{"compound": "bare amorphous HfO2 substrate", "system": "tetrakis(dimethylamido)hafnium adsorbed on a full inhibitor layer of aniline (bound by aniline → C6H6N* + H*; 1.7 per nm²), slab cell with a surface area of 1.19 nm²", "method": "rev-vdW-DF2//r2SCAN+rVV10", "remark": "not checked against measurements; one patch of a glass that a learned potential made", "molecular adsorption energy (negative if bound) [eV]": -1.42}
{"compound": "clean (111) surface of copper", "system": "reaction Ru(PhEt)(Et-chd) → Ru(PhEt)* + Et-chd* (Ru(PhEt)(Et-chd) = (1-ethyl-1,4-cyclohexadiene)(ethylbenzene)ruthenium) at a full inhibitor layer of aniline (bound by aniline → C6H6N* + ½ H2; 5.4 per nm²), 1.48 nm² supercell, gas pressure 10 Pa", "method": "transition-state theory on rev-vdW-DF2//r2SCAN+rVV10", "remark": "not checked against measurements; a surface atom is drawn up, over an unknown barrier; from a constrained structure, not a true saddle; with estimated vibrations", "Arrhenius activation energy for reaction from the adsorbed state (250 °C) [eV]": 3.67, "decadic logarithm of the rate coefficient in s⁻¹ for reaction out of the adsorbed state at 250 °C": -19.5, "log10 of the reactive sticking coefficient at 250 °C": -33.6}
{"compound": "pristine (100) surface of TiN", "system": "Mo(CO)6 adsorbed on a full inhibitor layer of 1-hexyne (bound by BuCCH → C6H9* + ½ H2; 5.6 per nm²), less one molecule per cell,, 1.78 nm² supercell, gas pressure 10 Pa", "method": "transition-state theory on r2SCAN+rVV10", "remark": "not checked against measurements; with estimated vibrations", "log10 of the equilibrium fractional coverage of the molecular (non-dissociated) precursor state at 250 °C, ignoring its reactions": -7.3}
{"compound": "a-SiO2 (4.1 OH/nm²)", "system": "reaction O-[C3H9Si]* + AlH3(NMe3) → O-AlH2(NMe3)* + [C3H9Si]H (AlH3(NMe3) = trihydrido(trimethylamine)aluminium) at a full inhibitor layer of (dimethylamino)trimethylsilane (bound by SiMe3(NMe2) + H* → SiC3H9* + C2H7N; 2.8 per nm²), slab cell with a surface area of 1.45 nm²", "method": "r2SCAN+rVV10", "remark": "one patch of a glass that a learned potential made; the slab has a lower form", "partial charge of the reacting O atom at the transition state from Bader analysis [e]": -1.70, "partial charge of the reacting Si atom at the transition state from Bader analysis [e]": 2.96, "partial charge of the reacting Al atom at the transition state from Bader analysis [e]": 2.39, "partial charge of the reacting H atom at the transition state from Bader analysis [e]": -0.77}
{"compound": "clean (0001) surface of ruthenium", "system": "triisobutylaluminium adsorbed on a full inhibitor layer of (dimethylamino)trimethylsilane (bound by SiMe3(NMe2) → SiC5H14N* + ½ H2; 1.9 per nm²), less one molecule per cell,, slab cell with a surface area of 1.57 nm²", "method": "transition-state theory on rev-vdW-DF2//r2SCAN+rVV10", "remark": "not checked against measurements; with estimated vibrations", "molecular desorption activation energy from the local Arrhenius slope at 250 °C [eV]": 1.99, "log10 k_des (k_des in s⁻¹) for desorption of the intact molecule at 150 °C": -4.2, "log10 k_des (k_des in s⁻¹) for desorption of the intact molecule at 250 °C": 0.3, "log10 k_des (k_des in s⁻¹) for desorption of the intact molecule at 350 °C": 3.4}
{"compound": "bare W(110)", "system": "HfCl4 adsorbed on a full inhibitor layer of aniline (bound by aniline → C6H6N* + ½ H2; 2.7 per nm²), less one molecule per cell,, 1.48 nm² cell", "method": "transition-state theory on rev-vdW-DF2//r2SCAN+rVV10", "remark": "not checked against measurements; with estimated vibrations", "molecular desorption activation energy from the local Arrhenius slope at 250 °C [eV]": 2.25, "log10 k_des (k_des in s⁻¹) for desorption of the intact molecule at 150 °C": -8.5, "log10 k_des (k_des in s⁻¹) for desorption of the intact molecule at 250 °C": -3.4, "log10 k_des (k_des in s⁻¹) for desorption of the intact molecule at 350 °C": 0.1}